At the r2SCANh level, defect chalcopyrite CdGa2Se4 in I-4 shows a magnetic moment per atom of 0.0 μ_B/atom.
According to r2SCAN meta-GGA, LiCeMgHg in P4/nmm has a theoretical density of 6.35 g/cm^3, an energy relative to the most stable decomposition products of 20 meV atom⁻¹, an E_coh per atom of 2.19 eV per atom and a total DOS at the Fermi energy of 0.48 per eV per atom.
At the r2SCAN meta-GGA level, Y2Co15Zn2 in R-3m shows a theoretical density of 8.05 g/cm^3, an energy relative to the most stable decomposition products of 39 meV atom⁻¹, an E_coh per atom of 4.39 eV per atom and a total DOS at the Fermi energy of 0.69 per eV per atom.
At the r2SCAN meta-GGA level, La9Rh2Te8 in R-3m shows a computed bandgap energy of 0.0 eV.
At the HSE06 hybrid DFT level, ScWF6 in Fm-3m shows a computed bandgap energy of 3.1 eV.
At the r2SCAN+U level, Ni3MnO5 in C2/m shows a magnetic moment per atom of 0.0 μ_B/atom.
At the r2SCAN meta-GGA level, LiSiBO4 in C2221 shows a theoretical density of 2.76 g/cm^3, an energy relative to the most stable decomposition products of -6 meV atom⁻¹ and an E_coh per atom of 6.17 eV per atom.
At the HSEsol level, Tl3InCl6 in C2/m shows a computed bandgap energy of 3.8 eV.